Calculated properties

* rhombohedral Cs₂O (cesium oxide) (R3̄m), +3% uniaxial strain along [1-100], other dimensions held: PBE (remark: doubtful) mean electronic relative permittivity 4.539, long-wavelength refractive index (mean over directions) 2.130
* cubic CuNi₄FeS₈ (F4̄3m): PBEsol density of states within about 0.4 eV of the Fermi level 0.580 states/eV per atom
* trigonal Mg₃P₂ (magnesium phosphide) (P3̄m1): vdW-DF-C09 formation energy -0.66 eV per atom [experiment: Mg3P2 (cubic, Ia-3): formation enthalpy -466 kJ/mol]
* orthorhombic PbAl₂HfO₆ (Imm2): HSE06@PBE calculated smallest direct gap 4.638 eV
* GaN (gallium nitride), on the lattice of AlN: GLLB-SC calculated smallest direct gap 3.975 eV [experiment: unstrained GaN (hexagonal, P63mc): band gap 3.4 eV]
* trigonal In₂AuCl₃ (P3̄m1): GW (G0W0 from PBE) calculated smallest direct gap 2.027 eV
* VSnO4 (Pnc2): PET-OMat-S (machine-learned potential) (remark: without LO-TO splitting) highest zone-center phonon frequency 713 cm⁻¹
* tetragonal YbZrWO₆ (P4mm): LDA density of states within about 0.2 eV of the Fermi level 0.593 states/eV per atom
* columbite titanium dioxide, -0.5% uniaxial strain along [001]: PBEsol longest distance from Ti to its first shell of neighbours 2.089 Å, mean transverse strain 0.169 %
* HfZr2O6 (Immm): PBE calculated smallest direct gap 3.758 eV
* orthorhombic SbFeCTe (Pmn2₁): PBEsol volume 18.7 Å³ per atom
* ZnSO4 (F-43m), at 3 GPa: PBEsol (remark: without LO-TO splitting) highest zone-center phonon frequency 1174 cm⁻¹
* trigonal HfZr₃CN₃ (P3m1), +2.25% shear strain between [1-100] and [0001]: PBEsol density of states within about 0.2 eV of the Fermi level 0.264 states/eV per atom, energy relative to the unstrained cell 2.429 meV/atom, shear stress 2.884 GPa
* trigonal CrVBi₂ (P3̄m1), +1.6% biaxial strain in the (0001) plane: WC net magnetic moment 1.23 μB per atom
* Heusler MnPd₂Ge: PBEsol net magnetic moment 1.02 μB per atom [experiment: saturation moment per atom 0.8 μB (L21, spontaneous magnetisation at 4.2 or 5 K)]
* orthorhombic Ti₃VO₈ (C222), -2% uniaxial strain along [100]: PET-OMat-S (machine-learned potential) energy relative to the unstrained cell 2.272 meV/atom, uniaxial stress, positive in tension -3.054 GPa